Computed values

Within HSE06-D3(BJ)//r2SCAN+rVV10 with a ωB97M-V cluster correction, the reaction SiH3(g) + Cl* → SiH3Cl(g) (abstraction by a radical) at a surface Si atom on Si(110):Cl (A = 1.25 nm² per surface cell) (remark: r2SCAN+rVV10 missed its lab check on barriers; a barrierless path may exist; includes the strain of a crowded layer) is found to have an activation energy with respect to the adsorbed reactant of 0.19 eV, an apparent barrier referenced to separated reactants of 0.03 eV, a reverse activation energy from the adsorbed products of 1.41 eV and an overall kinetic barrier for reaction and desorption (largest cumulative climb between any state and a later one) of 0.33 eV.

Within HSE06-D3(BJ)//r2SCAN+rVV10 with a ωB97M-V cluster correction, the etch step (*O)3Si(OH) + HF(g) → (*O)3SiF + H2O(g) (HF replacing OH) on SiO2 (amorphous, free surface OH: 1.4 nm⁻²) (Si center with Si-O distances of 1.62, 1.64, 1.64 and 1.66 Å before reaction, 1.62 Å bond cleaved, 1.45 nm² simulation cell) (remark: r2SCAN+rVV10 missed its lab check on barriers; one patch of a glass that a learned potential made; one site of one small amorphous model; other bonds change too; the surface is metastable, as it has a lower form) is found to have a reaction barrier measured from the adsorbed initial state of 1.06 eV, a ΔE‡ measured from the separated reactants of 0.70 eV and a reverse activation energy relative to the adsorbed products of 1.42 eV.

The etch step (*Si)GeF3 + *Si-F → *Si + *Si + GeF4(g) (GeF4 leaving, with a neighbour's F; once the site has reacted with 2 F2) on Si0.5Ge0.5(100)(2×1) with one F per dimer atom (initial bond lengths at one Ge site: Ge–F 1.70, 1.74, 1.75 Å, Ge–Si 2.38 Å, cell area 1.22 nm²) was studied in HSE06-D3(BJ)//r2SCAN+rVV10 (remark: r2SCAN+rVV10 missed its lab check on barriers; a higher saddle may lie on the way; a lower path may exist; one random arrangement of the alloy; other bonds change too; the saddle covers only a later part of the step), where its activation energy equals 2.48 eV and its overall barrier height with desorption, max(Ej − Ei) for state j after state i equals 2.48 eV.

The reaction WF6 → WF5* + F* on amorphous HfO2 with 6.7 OH per nm² (1.19 nm² cell) was studied in ωB97M-V//r2SCAN+rVV10 (remark: r2SCAN+rVV10 missed its lab check on barriers; a higher saddle may lie on the way; includes a rearrangement of the surface; one patch of a glass that a learned potential made; other bonds change too), where its energy barrier with respect to the adsorbed state equals 0.91 eV.

Within r2SCAN+rVV10, the etch step HF(g) → F (on 1 Pt) + H (on 1 O) (HF splitting its H-F bond, starting over Pt and O) on Pt(111), with a quarter layer of O in fcc hollows (2×2) (1.07 nm² cell) (remark: not checked against measurements; its electronic state is in doubt) is found to have a reaction barrier with respect to the adsorbed reactant of 0.35 eV, an energy of the TS referenced to the separated reactants of 0.03 eV, a reverse activation barrier, Ea,rev of 0.19 eV and a max_(i<j) (Ej − Ei) along the reaction path of 0.35 eV.

Within r2SCAN on r2SCAN+rVV10 geometries, the reaction Si-O + HCl → Si-Cl + H-O of one molecule with one Si-O bond in a-Si2N2O (at the bond with the lowest TS energy found) (remark: barely checked against measurements; a learned potential made the glass; probably about 0.2 eV too low, to judge by coupled cluster on molecules; the molecule may have easier ways to react; the attacked bond doesn't fully break) is found to have an activation energy Ea from the lowest-energy pre-reaction state at the bond of 0.39 eV.

The etch step *WO + *O → WO2(g) (the W is an adatom, and takes O from the terrace) on W(110) with 3.5 O per nm² on its terrace (1.13 nm² cell) was studied in rev-vdW-DF2//r2SCAN+rVV10 (remark: not checked against measurements), where its activation energy equals 0.52 eV, its activation energy of the reverse reaction, measured from an intermediate equals 0.33 eV and its overall barrier height with desorption, max(Ej − Ei) for state j after state i equals 5.92 eV.

Within HSE06-D3(BJ)//r2SCAN+rVV10, the reaction C6H6N* + H2O → aniline + OH* at a full inhibitor layer of aniline (bound by aniline + OH* → C6H6N* + H2O; 4.2 per nm²) on Cu2O(100) slab with 5.6 bridge-bonded OH per nm² (native Cu oxide model) (A = 1.43 nm² per cell) (remark: r2SCAN+rVV10 missed its lab check on layers' densities and losses; a higher saddle may lie on the way; an unconfirmed saddle; the top comes before the co-reactant splits) is found to have an energy barrier with respect to the adsorbed state of 1.39 eV and a transition-state energy referenced to the reactants at infinite separation of 1.07 eV.

The etch step (*C)3SiH + H2O(g) → (*C)3Si(OH) + H2(g) (H2O replacing H) on 4H-SiC(0001), with one H on each top Si atom (0.98 nm² cell) was studied in r2SCAN+rVV10 (remark: this method missed its lab check on barriers; on the hexagonally stacked one of this polytype's two terraces), where its reaction barrier measured from the adsorbed initial state equals 1.62 eV, its ΔE‡ measured from the separated reactants equals 1.51 eV and its reverse activation energy relative to the adsorbed products equals 2.52 eV.

The reaction N-H* + Sn(NMe2)4 → N-Sn(NMe2)3* + HNMe2 (first ligand exchange) on NH2/H-terminated AlN(10-10), with one NH2 per surface Al and one H per surface N (A = 0.93 nm² per surface cell) was studied in r2SCAN+rVV10 (remark: this method missed its lab check on barriers; a higher saddle may lie on the way; a lower path may exist; crowded by its periodic images), where its activation energy with respect to the adsorbed reactant equals 0.78 eV, its apparent barrier referenced to separated reactants equals -0.09 eV, its reverse activation energy from the adsorbed products equals 0.57 eV and its overall kinetic barrier for reaction and desorption (largest cumulative climb between any state and a later one) equals 0.78 eV.

Within optB88-vdW//r2SCAN+rVV10, the reaction O-H* + MoCp2H2 → O-MoH2(C5H5)* + CpH (MoCp2H2 = bis(cyclopentadienyl)dihydridomolybdenum) on β-Si3N4(0001) with 6.0 OH and 6.0 NH per nm² (1.50 nm² cell) (remark: r2SCAN+rVV10 missed its lab check on barriers; the slab has a lower form) is found to have an energy barrier with respect to the adsorbed state of 1.46 eV and a transition-state energy referenced to the reactants at infinite separation of 0.50 eV.

The reaction MoF6 → MoF5* + F* on clean Cu(111) (A = 0.88 nm² per cell) was studied in rev-vdW-DF2//r2SCAN+rVV10 (remark: r2SCAN+rVV10 missed its lab check on barriers), where its energy barrier with respect to the adsorbed state equals 1.20 eV and its transition-state energy referenced to the reactants at infinite separation equals 0.38 eV.

The etch step *AlBr + *Br → AlBr2(g) (the Al is an adatom, and takes Br from the terrace) on NiAl(110) surface carrying 1.1 Br atoms per nm² on its terrace (surface area of 0.92 nm² per cell) was studied in rev-vdW-DF2//r2SCAN+rVV10 (remark: not checked against measurements; a higher saddle may lie on the way), where its activation energy equals 0.10 eV and its reverse activation energy from the adsorbed products equals 0.32 eV.

The reaction Si-O + H2O → Si-OH + H-O of one molecule with one Si-O bond in a-Zn2SiO4 (one reaction site chosen for a low transition state: 1.62 Å bond, attacked Si 4-fold coordinated by O, leaving O linked to 1 Si and 2 Zn, making angles of 95° and 142° with the bond) was studied in r2SCAN+rVV10 (remark: barely checked against measurements; a learned potential made the glass; other bonds change too; probably about 0.2 eV too low, to judge by coupled cluster on molecules; the search is unsure in glasses with a metal; includes the molecule's move from another atom, where it may react more easily; the attacked bond doesn't fully break), where its activation energy Ea from the lowest-energy pre-reaction state at the bond equals 0.65 eV.

The ligand transfer F* + AlH(CH3)2 → H* + AlF(CH3)2, which hands H to a top Ga atom (originally bonded to 3 F and 2 O) on fluorinated β-Ga2O3 (010) surface with an F coverage of 11.6 nm⁻² (surface area of 1.37 nm² per cell) was studied in RPBE//r2SCAN+rVV10 (remark: r2SCAN+rVV10 missed its lab check on barriers; a lower path may exist; the surface is metastable, as it has a lower form), where its reaction barrier with respect to the adsorbed reactant equals 0.38 eV, its energy of the TS referenced to the separated reactants equals -1.18 eV, its reverse activation energy from the adsorbed products equals -0.10 eV and its overall barrier height with desorption, max(Ej − Ei) for state j after state i equals 0.48 eV.

The reaction SiH4(g) → SiH3* + H* (dissociative adsorption; SiH3 goes to the As atom and H to the Ga atom) at a threefold atom at the trench's edge and the dimer atom that it bears (bare Ga and bare As) on clean GaAs(001) beta2(2x4) (A = 2.55 nm² per surface cell) was studied in RPBE//r2SCAN+rVV10 (remark: r2SCAN+rVV10 missed its lab check on barriers), where its activation energy with respect to the adsorbed reactant equals 1.06 eV, its apparent barrier referenced to separated reactants equals 1.18 eV, its barrier for the reverse reaction equals 1.29 eV and its ΔE‡_overall, largest rise from any state to a subsequent one equals 1.18 eV.

Within rev-vdW-DF2//r2SCAN+rVV10, the reaction CoCp(CO)2 → C7H4CoO2* + H* (by C-H scission; CoCp(CO)2 = dicarbonyl(cyclopentadienyl)cobalt) on clean Ru(0001) (A = 1.01 nm² per cell) (remark: r2SCAN+rVV10 missed its lab check on barriers; a lower path may exist) is found to have an energy barrier with respect to the adsorbed state of 0.62 eV and a transition-state energy referenced to the reactants at infinite separation of -2.72 eV.

The reaction SiMe3(NEt2) → C7H18NSi* + H* (by C-H scission; SiMe3(NEt2) = (diethylamino)trimethylsilane) on clean Mo(110) (A = 1.12 nm² per cell) was studied in rev-vdW-DF2//r2SCAN+rVV10 (remark: r2SCAN+rVV10 missed its lab check on barriers), where its energy barrier with respect to the adsorbed state equals 0.39 eV and its transition-state energy referenced to the reactants at infinite separation equals -0.56 eV.

The reaction Mg(C5H5)2(g) + NH2* → NH(MgC5H5)* + C5H6(g) (exchange with a surface group; the two bonds swap partners) at a surface Ga atom on otherwise clean (10-10)-oriented Al0.25Ga0.75N surface (N-H at a neighbouring site, 1.29 nm² periodic surface cell) was studied in HSE06-D3(BJ)//r2SCAN+rVV10 (remark: not checked against measurements; a higher saddle may lie on the way; crowded by its periodic images; one random arrangement of the alloy; the saddle covers only a later part of the step), where its Ea (relative to the path's starting point) equals 1.75 eV, its apparent barrier referenced to separated reactants equals -2.07 eV and its reverse activation energy from the adsorbed products equals 0.64 eV.

The reaction SbH3(g) → SbH2* + H* (dissociative adsorption) at two bonded surface atoms (bare Ge and bare Ge) on H-covered Ge(110) surface, apart from the reacting sites (A = 1.36 nm² per surface cell) was studied in HSE06-D3(BJ)//r2SCAN+rVV10 with a CCSD(T) cluster correction (remark: r2SCAN+rVV10 missed its lab check on barriers), where its activation energy with respect to the adsorbed reactant equals 0.70 eV, its apparent barrier referenced to separated reactants equals -0.08 eV and its barrier for the reverse reaction equals 2.18 eV.

Within r2SCAN+rVV10, the ligand transfer F* + SiCl2(CH3)2 → Cl* + SiFCl(CH3)2, which hands Cl to a top Y atom (originally bonded to 8 F) on (010) surface of YF3 (surface area of 1.66 nm² per cell) (remark: this method missed its lab check on barriers; a higher saddle may lie on the way; the saddle covers only a later part of the step) is found to have a reaction barrier with respect to the adsorbed reactant of 0.58 eV, an energy of the TS referenced to the separated reactants of -0.02 eV and an overall barrier height with desorption, max(Ej − Ei) for state j after state i of 0.76 eV.

The reaction [C4H9S]* + Mo(C6H6)2 → [C4H9S]Mo(C6H6)* + C6H6 at a full inhibitor layer of butanethiol (bound by BuSH → C4H9S* + ½ H2; 5.6 per nm²), less one molecule per cell, on bare TiN(100) (1.78 nm² cell) was studied in rev-vdW-DF2//r2SCAN+rVV10 (remark: not checked against measurements; from a constrained structure, not a true saddle; the reference layer relaxed to a lower form), where its energy barrier with respect to the adsorbed state equals 3.75 eV.

Within r2SCAN on r2SCAN+rVV10 geometries, the reaction Ge-O + H2O → Ge-OH + H-O of one molecule with one Ge-O bond in a-GeO2 (one bond chosen as representative, 1.76 Å long, coordination 4 O at the attacked Ge and 2 Ge at the leaving O, angle at that O 126°) (remark: barely checked against measurements; a learned potential made the glass; other bonds change too; probably about 0.2 eV too low, to judge by coupled cluster on molecules; the highest of 2 saddles; includes the molecule's move from another atom, where it may react more easily) is found to have an activation energy Ea from the lowest-energy pre-reaction state at the bond of 1.45 eV.

The reaction O-H* + Ru(EtCp)2 → O-Ru(EtCp)* + EtCpH (Ru(EtCp)2 = bis(ethylcyclopentadienyl)ruthenium) at a full inhibitor layer of acetylacetone (enol) (bound by Hacac + OH* → C5H7O2* + H2O; 3.6 per nm²) on amorphous Al2O3 with 7.2 OH per nm² (1.11 nm² cell) was studied in r2SCAN+rVV10 (remark: not checked against measurements; crowded by its periodic images; from a constrained structure, not a true saddle; one patch of a glass that a learned potential made; the slab has a lower form), where its energy barrier with respect to the adsorbed state equals 4.69 eV.

The reaction pyridine → C5H4N* + H* (by C-H scission) on wurtzite CoO(0001) with 5.7 bridging OH per nm² (a model of cobalt's native oxide) (1.40 nm² cell) was studied in rev-vdW-DF2//r2SCAN+rVV10 (remark: r2SCAN+rVV10 missed its lab check on barriers; a lower path may exist; includes a rearrangement of the surface; other bonds change too; this method nearly closes the oxide's gap), where its energy barrier with respect to the adsorbed state equals 0.93 eV.

Within rev-vdW-DF2//r2SCAN+rVV10, the reaction [C6H5N]H* + Hf(NMe2)4 → [C6H5N]Hf(NMe2)3* + HNMe2 (Hf(NMe2)4 = tetrakis(dimethylamido)hafnium) at a full inhibitor layer of aniline (bound by aniline → C6H6N* + H*; 4.5 per nm²), less one molecule per cell, on bare TiSi2 (C54) (001) (A = 1.57 nm² per cell) (remark: not checked against measurements; the slab has a lower form) is found to have an energy barrier with respect to the adsorbed state of 1.64 eV.

Within PBE0-D3(BJ) on r2SCAN+rVV10 geometries, the reaction Si-N + H2S → Si-SH + H-N of one molecule with one Si-N bond in amorphous silicon nitride with 20 at.% incorporated H (SiN:H, simulated as Si44N62H26) (at one 1.79 Å bond picked for a low transition state, for a low product and as typical, with the attacked Si bonded to 1 H and 3 N, and the leaving N to 1 H and 2 Si at angles of 109° and 136° to the bond) (remark: barely checked against measurements; the glass is a bond-switching model; probably about 0.2 eV too low, to judge by coupled cluster on molecules) is found to have an activation energy Ea from the lowest-energy pre-reaction state at the bond of 0.22 eV.